Simulation summary

* VCoB3 [Cmcm, #63]: a learned potential, quasi-harmonic to first order, on a structure that the potential relaxed and DFT didn't mean linear thermal expansion at 300 K by a learned potential 6.1 10⁻⁶/K, mean linear thermal expansion from 300 to 1000 K by a learned potential 8.1 10⁻⁶/K, mean Grüneisen parameter at 300 K by a learned potential 1.51, thermal pressure coefficient at 300 K by a learned potential 5.12 MPa/K, thermal expansion along a at 300 K by a learned potential 7.6 10⁻⁶/K, thermal expansion along b at 300 K by a learned potential 6.1 10⁻⁶/K
* ZnC8N6 [Pmna, #53]: r2SCAN+rVV10 volume 13.6 Å³ per atom
* LiBaCl3 [P4/mbm]: hybrid DFT (HSE06) calculated band gap 5.73 eV
* ordered ScTe0.5Se0.5 [P-6m2, #187]: phonons alone in PBEsol, at 300 K mean free path of electrons at 300 K 4.8 nm
* Sr2IrN3 [Immm, #71]: DFT (r2SCAN) root-mean-square Fermi velocity 2.95 10⁵ m/s, ratio of the highest to the middle plasma frequency in r2SCAN 2.8
* B1 lanthanum monotelluride: PBEsol, Reuss's bound at 300 K Reuss bulk modulus at 300 K by PBEsol 59 GPa [observed: bulk modulus 60.6 GPa]
* Cs2BiInBr6 [I4/m, #87]: hybrid DFT (HSE06) calculated least direct gap 1.12 eV
* Li5Sr [P6/mmm, #191]: DFT (r2SCAN) net moment 0.00 μB per atom